gas-phase reaction WF6 + cyclo[OSiH2OSiH2] → W(OSiH2OSiH2F)F5, second reactant: a molecular model of a siloxane ring of two Si; surface modeled: silica; PW6B95-D3(BJ)//ωB97X-D3(BJ) (remark: not checked against measurements); H(TS) − H(separated reactants) at 298 K on the singlet (S = 0) surface -9.4 kJ mol⁻¹